{"formula": "Ag₂Ga₂TeS₃", "sg": "C2, monoclinic", "case": "substitutional Co on the Ga site (Co_Ga)", "xc": "r²SCAN with HSE06 band edges", "(0/−) acceptor level above the valence band [eV]": 0.78, "(0/−) acceptor level below the conduction band [eV]": 1.14}
{"formula": "Cu₂CdGeTe₂Se₂", "sg": "Fmm2, orthorhombic", "case": "substitutional N on the Se site (N_Se)", "xc": "r²SCAN+rVV10 with HSE06 band edges", "(0/−) acceptor level above the valence band [eV]": 0.03, "(0/−) acceptor level below the conduction band [eV]": 0.58}
{"formula": "pseudocubic Si₃P₄", "sg": "P4̄3m, cubic", "case": "substitutional Nb on the Si site (Nb_Si)", "xc": "HSE06 hybrid DFT", "(+/0) donor level above the valence band [eV]": 0.06, "(+/0) donor level below the conduction band [eV]": 0.95}
{"formula": "c-Si", "case": "Sb substitutional next to an interstitial F atom (Sb_Si–Fᵢ)", "xc": "r2SCAN meta-GGA", "(2+/0) transition level above the valence band [eV]": -0.05}
{"formula": "Ag2ZnSnS4", "sg": "I-42m", "case": "Zn vacancy", "xc": "r²SCAN with HSE06 band edges", "remark": "further charges may be stable", "(−/2−) double acceptor level above the valence band [eV]": 0.92, "(−/2−) double acceptor level below the conduction band [eV]": 0.42}
{"formula": "Ga₂TeSe₂", "sg": "I4₁md, tetragonal", "case": "substitutional N on the Te site (N_Te)", "xc": "HSE06 hybrid DFT", "(0/−) acceptor level above the valence band [eV]": 0.97, "(0/−) acceptor level below the conduction band [eV]": 1.56}
{"formula": "Ca₃Ge₄", "sg": "P6₃/m, hexagonal", "case": "substitutional As on the Ge site (As_Ge), 12i position, fractional coordinates 0.09, 0.35, 0.1", "xc": "r²SCAN with HSE06 band edges", "(+/0) donor level above the valence band [eV]": 0.69, "(+/0) donor level below the conduction band [eV]": 0.01}
{"formula": "YMo2SbO9", "sg": "C2/c", "case": "Cr on Mo's site, site 8f at 0.25 0.19 0.7", "xc": "r²SCAN with HSE06 band edges", "remark": "further charges may be stable", "(0/−) acceptor level above the valence band [eV]": 3.04, "(0/−) acceptor level below the conduction band [eV]": 1.18, "(−/2−) double acceptor level above the valence band [eV]": 3.56, "(−/2−) double acceptor level below the conduction band [eV]": 0.67}
{"formula": "monoclinic ZrO2", "sg": "P21/c", "case": "Ba on Zr's site", "xc": "r2SCAN meta-GGA", "remark": "the host may rearrange around Ba_Zr(+1); a lower state of Ba_Zr(+1) may be missing; the host may rearrange around Ba_Zr(0)", "(+/0) donor level above the valence band [eV]": 0.22}
{"formula": "MgHg2S3", "sg": "Cmc21", "case": "interstitial Hg", "xc": "r²SCAN+rVV10 with HSE06 band edges", "remark": "further charges may be stable", "(2+/0) transition level above the valence band [eV]": 1.69, "(2+/0) transition level below the conduction band [eV]": 0.06}
{"formula": "As₂SeS₂", "sg": "P2₁/c, monoclinic", "case": "antisite S on the As sublattice (S_As), 4e site (0.05, 0.13, 0.28)", "xc": "HSE06 hybrid DFT", "remark": "further charges may be stable", "(+/−) transition level above the valence band [eV]": 1.02, "(+/−) transition level below the conduction band [eV]": 0.77}
{"formula": "AgSnO(PO4)", "sg": "C2/c", "case": "O vacancy, site 8f at 0.18 0.42 0.9", "xc": "HSE06 hybrid DFT", "remark": "further charges may be stable", "(2+/0) transition level above the valence band [eV]": 1.99, "(2+/0) transition level below the conduction band [eV]": 1.20, "(0/2−) transition level above the valence band [eV]": 3.14, "(0/2−) transition level below the conduction band [eV]": 0.05}
{"formula": "zinc blende GaN", "case": "substitutional P on the N site (P_N)", "xc": "r²SCAN with HSE06 band edges", "(+/0) donor level above the valence band [eV]": 0.67, "(+/0) donor level below the conduction band [eV]": 2.34}
{"formula": "ordered CdTe₀.₇₅Se₀.₂₅", "sg": "R3m, rhombohedral", "case": "interstitial H atom (Hᵢ)", "xc": "DD-RSH-CAM", "(+/−) transition level above the valence band [eV]": 1.37, "(+/−) transition level below the conduction band [eV]": 0.20}
{"formula": "SrMgSbF", "sg": "P4/nmm, tetragonal", "case": "substitutional O on the F site (O_F)", "xc": "HSE06 hybrid DFT", "(0/−) acceptor level above the valence band [eV]": 0.03, "(0/−) acceptor level below the conduction band [eV]": 1.65}
{"formula": "As2Se3", "sg": "P-1", "case": "Sn on As's site, site 2i at 0.06 0.13 0.16", "xc": "r²SCAN+rVV10 with HSE06 band edges", "(0/−) acceptor level above the valence band [eV]": 0.54, "(0/−) acceptor level below the conduction band [eV]": 1.36}
{"formula": "W2O3(PO4)2", "sg": "Pnma", "case": "C on O's site, site 4c at 0.33 0.25 0.52", "xc": "HSE06 hybrid DFT", "(2+/+) double donor level above the valence band [eV]": 2.56, "(2+/+) double donor level below the conduction band [eV]": 1.39, "(+/0) donor level above the valence band [eV]": 2.98, "(+/0) donor level below the conduction band [eV]": 0.98}
{"formula": "Cu₂ScGaO₄", "sg": "P3̄m1, trigonal", "case": "interstitial H atom (Hᵢ)", "xc": "HSE06 hybrid DFT", "(+/0) donor level above the valence band [eV]": 0.77, "(+/0) donor level below the conduction band [eV]": 1.75, "(0/−) acceptor level above the valence band [eV]": 2.17, "(0/−) acceptor level below the conduction band [eV]": 0.36}
{"formula": "Ag₄CdSi₂S₇", "sg": "Cc, monoclinic", "case": "substitutional Co on the Cd site (Co_Cd)", "xc": "HSE06 hybrid DFT", "(0/−) acceptor level above the valence band [eV]": 2.05, "(0/−) acceptor level below the conduction band [eV]": 0.33}
{"formula": "Ag₂CdZn₃Ga₂S₈", "sg": "P1, triclinic", "case": "substitutional F on the S site (F_S), Wyck. 1a, frac. coords. 0.85 0.82 0.74", "xc": "DD-RSH-CAM", "(+/−) transition level above the valence band [eV]": 2.62, "(+/−) transition level below the conduction band [eV]": 0.67}
{"formula": "ordered Hf₀.₅Zr₀.₅O₂", "sg": "Pc, monoclinic", "case": "substitutional Mg on the Hf site next to substitutional Si on the Hf site (Mg_Hf–Si_Hf), atomically ordered alloy", "xc": "HSE06 hybrid DFT", "remark": "the host may rearrange around Mg_Hf–Si_Hf(+1); a lower state of Mg_Hf–Si_Hf(+1) may be missing; the host may rearrange around Mg_Hf–Si_Hf(0)", "(+/0) donor level above the valence band [eV]": 0.72, "(+/0) donor level below the conduction band [eV]": 4.86}
{"formula": "monoclinic Ba₂TiO₄", "case": "Ti self-interstitial (Tiᵢ)", "xc": "HSE06 hybrid DFT", "(+/0) donor level above the valence band [eV]": 4.91, "(+/0) donor level below the conduction band [eV]": 0.86, "(0/−) acceptor level above the valence band [eV]": 4.98, "(0/−) acceptor level below the conduction band [eV]": 0.78, "(−/2−) double acceptor level above the valence band [eV]": 5.43, "(−/2−) double acceptor level below the conduction band [eV]": 0.33}
{"formula": "CaC2", "sg": "I4/mmm", "case": "B on C's site", "xc": "HSE06 hybrid DFT", "(+/0) donor level above the valence band [eV]": 2.54, "(+/0) donor level below the conduction band [eV]": 0.07}
{"formula": "Al₂GeO₄F₂", "sg": "Pnma, orthorhombic", "case": "O-site vacancy (V_O), Wyckoff position 4c at (0.03, 0.25, 0.28)", "xc": "DD-RSH-CAM", "remark": "further charges may be stable", "(2+/+) double donor level above the valence band [eV]": 4.25, "(2+/+) double donor level below the conduction band [eV]": 4.87, "(+/0) donor level above the valence band [eV]": 4.38, "(+/0) donor level below the conduction band [eV]": 4.75}
{"formula": "sinoite (Si₂ON₂)", "case": "substitutional H on the N site (H_N)", "xc": "HSE06 hybrid DFT", "(2+/0) transition level above the valence band [eV]": 1.96, "(2+/0) transition level below the conduction band [eV]": 4.63, "(0/2−) transition level above the valence band [eV]": 4.96, "(0/2−) transition level below the conduction band [eV]": 1.62}
{"formula": "Ag₁₀Si₃S₁₁", "sg": "P1̄, triclinic", "case": "substitutional Sr on the Ag site (Sr_Ag), 2i position, fractional coordinates 0.39, 0.97, 0.3", "xc": "r²SCAN with HSE06 band edges", "remark": "further charges may be stable", "(+/0) donor level above the valence band [eV]": 1.99, "(+/0) donor level below the conduction band [eV]": 0.02}
{"formula": "baddeleyite-type HfO₂", "case": "substitutional Sn on the Hf site next to substitutional Sr on the Hf site (Sn_Hf–Sr_Hf)", "xc": "HSE06 hybrid DFT", "remark": "the host may rearrange around Sn_Hf–Sr_Hf(+1); a lower state of Sn_Hf–Sr_Hf(+1) may be missing; the host may rearrange around Sn_Hf–Sr_Hf(0)", "(+/0) donor level above the valence band [eV]": 0.47, "(+/0) donor level below the conduction band [eV]": 5.22}
{"formula": "ordered W₀.₅Mo₀.₅Se₂", "sg": "P6̄m2, hexagonal", "case": "substitutional F on the Se site (F_Se), 2i site at (2/3, 1/3, 0.37)", "xc": "HSE06 hybrid DFT", "(+/0) donor level above the valence band [eV]": 0.42, "(+/0) donor level below the conduction band [eV]": 1.00}
{"formula": "Sb2S3", "sg": "C2/m", "case": "interstitial Sb", "xc": "r²SCAN+rVV10 with HSE06 band edges", "remark": "further charges may be stable", "(3+/+) transition level above the valence band [eV]": 1.01, "(3+/+) transition level below the conduction band [eV]": 0.76}
{"formula": "Zr₃SiO₈", "sg": "I4̄2m, tetragonal", "case": "O self-interstitial (Oᵢ)", "xc": "r²SCAN with HSE06 band edges", "(2+/+) double donor level above the valence band [eV]": 0.45, "(2+/+) double donor level below the conduction band [eV]": 5.20, "(+/0) donor level above the valence band [eV]": 1.20, "(+/0) donor level below the conduction band [eV]": 4.46, "(0/2−) transition level above the valence band [eV]": 2.41, "(0/2−) transition level below the conduction band [eV]": 3.25}
{"formula": "Pb₄O(BO₃)(PO₄)", "sg": "P2₁/c, monoclinic", "case": "B-site vacancy (V_B)", "xc": "DD-RSH-CAM", "(+/3−) transition level above the valence band [eV]": 2.15, "(+/3−) transition level below the conduction band [eV]": 2.66}
{"formula": "Li₅TaO₅", "sg": "C2/m, monoclinic", "case": "substitutional C on the O site (C_O), Wyckoff 2d, x = 0, y = 0.5, z = 0.5", "xc": "r²SCAN with HSE06 band edges", "remark": "further charges may be stable", "(−/2−) double acceptor level above the valence band [eV]": 3.20, "(−/2−) double acceptor level below the conduction band [eV]": 2.16}